Calculated properties

Task: estimate the PBE result for the (100) B27 titanium monosilicide surface (thickness t = 9.8 Å).
Answer: density of states within about 0.2 eV of the Fermi level 0.586 states/eV per atom

Q: What does r2SCAN give for B2 AlRu (Pm-3m)?
A: The density of states within about 0.2 eV of the Fermi level is 0.780 states/eV per atom and the mean Fermi velocity is 5.677 10⁵ m/s.

Task: estimate the PBEsol result for ordered W₀.₅Mo₀.₅ (Cmmm).
Answer: density of states within about 0.2 eV of the Fermi level 0.540 states/eV per atom and mean Fermi velocity 7.582 10⁵ m/s

Task: estimate the LDA result for D0a MoNi₃.
Answer: density of states within about 0.2 eV of the Fermi level 0.748 states/eV per atom

Task: estimate the r2SCAN+rVV10 result for the (100) CoNi₂Si₆ surface (Immm) (thickness t = 5.7 Å) (remark: doubtful).
Answer: density of states within about 0.2 eV of the Fermi level 0.480 states/eV per atom

Task: estimate the PBE result for CoNiGeSi (Pmn2₁).
Answer: density of states within about 0.2 eV of the Fermi level 0.344 states/eV per atom

Q: What does vdW-DF2 give for PdTa₂S₃Se₃ (Cm)?
A: The density of states within about 0.2 eV of the Fermi level is 0.158 states/eV per atom.

Task: estimate the PBE result for the (001) fcc cobalt surface (thickness t = 8.8 Å).
Answer: density of states within about 0.2 eV of the Fermi level 1.198 states/eV per atom, spin polarisation near the Fermi level -74.59 % and largest spin moment on one atom 1.920 μB

Task: estimate the PBEsol result for the (110) surface of KHg2 (Imma) (4.3 Å film).
Answer: density of states within about 0.2 eV of the Fermi level 0.574 states/eV per atom

Q: What does PBEsol give for the (010) CoNiSi₂ surface (Pmc2₁) (thickness t = 5.8 Å)?
A: The density of states within about 0.2 eV of the Fermi level is 0.756 states/eV per atom.

Task: estimate the PBE result for the (110) rock-salt zirconium nitride surface (thickness t = 8.0 Å).
Answer: density of states within about 0.2 eV of the Fermi level 0.527 states/eV per atom

Q: What does PBE give for the (001) IrRu₂NiGe₂ surface (P-4m2) (thickness t = 12.5 Å)?
A: The density of states within about 0.2 eV of the Fermi level is 1.487 states/eV per atom.

Q: What does PBEsol give for the (001) MoAlB MAB phase surface (thickness t = 6.2 Å)?
A: The density of states within about 0.2 eV of the Fermi level is 0.687 states/eV per atom.

Task: estimate the rVV10 result for ZrSnSe₄ (P2/m).
Answer: density of states within about 0.2 eV of the Fermi level 0.244 states/eV per atom

Task: estimate the rev-vdW-DF2 result for Hf₂TiC₃ (I4/mmm).
Answer: density of states within about 0.2 eV of the Fermi level 0.140 states/eV per atom

Q: What does PBE give for the (10-10) surface of PtTe2 (P-3m1) (10.5 Å film)?
A: The density of states within about 0.2 eV of the Fermi level is 0.480 states/eV per atom.

Q: What does WC give for a (0001)-oriented surface of Re (rhenium) (P6₃/mmc) (thickness t = 15.7 Å)?
A: The density of states within about 0.2 eV of the Fermi level is 0.637 states/eV per atom.

Q: What does vdW-DF-cx give for Ni₃Al₄ (C2/m)?
A: The density of states within about 0.2 eV of the Fermi level is 0.505 states/eV per atom.

Task: estimate the PBEsol result for a (100) thin film of ordered PtGe₀.₅Si₀.₅ (~8 Å slab cut parallel to {110} of the tetragonal parent structure, with Ta occupying the outermost Ge sites).
Answer: density of states within about 0.2 eV of the Fermi level 0.444 states/eV per atom

Q: What does LDA give for In2GaN2As (Imm2)?
A: The density of states within about 0.2 eV of the Fermi level is 0.168 states/eV per atom.

Task: estimate the PBEsol result for the (110) surface of Mg2AuCd (Fm-3m) (4.7 Å film).
Answer: density of states within about 0.2 eV of the Fermi level 0.387 states/eV per atom

Q: What does r2SCAN give for the (110) surface of TiTaC2 (P4/mmm) (8.8 Å film)?
A: The density of states within about 0.2 eV of the Fermi level is 0.213 states/eV per atom.

Q: What does PBE give for the (0001) Tl₃Pb surface (P6₃/mmc) (thickness t = 11.2 Å) (remark: doubtful)?
A: The density of states within about 0.2 eV of the Fermi level is 0.486 states/eV per atom.

Q: What does LDA give for the (110) fcc rhodium surface (thickness t = 13.4 Å)?
A: The density of states within about 0.2 eV of the Fermi level is 1.501 states/eV per atom.

Q: What does PBE give for the (100) TiVO₄ surface (Cmmm) (thickness t = 12.9 Å)?
A: The density of states within about 0.2 eV of the Fermi level is 0.278 states/eV per atom, the spin polarisation near the Fermi level is 99.57 % and the largest spin moment on one atom is 0.937 μB.

Task: estimate the PBE result for the (110) MgAg₂ surface (C2/m) (thickness t = 8.9 Å) (remark: doubtful).
Answer: density of states within about 0.2 eV of the Fermi level 0.330 states/eV per atom

Q: What does optB88-vdW give for the (010) CrTiHfN₃ surface (Imm2) (thickness t = 4.3 Å)?
A: The density of states within about 0.2 eV of the Fermi level is 0.374 states/eV per atom, the spin polarisation near the Fermi level is -8.43 % and the largest spin moment on one atom is 2.976 μB.

Task: estimate the PBEsol result for the (101) L10 PdPt surface (P4/mmm) (thickness t = 9.0 Å) (remark: doubtful).
Answer: density of states within about 0.2 eV of the Fermi level 1.934 states/eV per atom

Q: What does PBEsol give for the (10-10) 4H-silver surface (P6₃/mmc) (thickness t = 5.1 Å) (remark: doubtful)?
A: The density of states within about 0.2 eV of the Fermi level is 0.315 states/eV per atom.

Task: estimate the r2SCAN result for a (100) thin film of PdAg₃ (t ≈ 10 Å, outermost Pd atoms replaced with Ni) (remark: doubtful).
Answer: density of states within about 0.2 eV of the Fermi level 0.402 states/eV per atom

Task: estimate the PBE result for the (0001) surface of Ni3Sn (P63/mmc) (6.3 Å film) (remark: doubtful).
Answer: density of states within about 0.2 eV of the Fermi level 1.036 states/eV per atom

Task: estimate the PBE result for the (001) rock-salt niobium carbide surface (thickness t = 4.5 Å).
Answer: density of states within about 0.2 eV of the Fermi level 0.376 states/eV per atom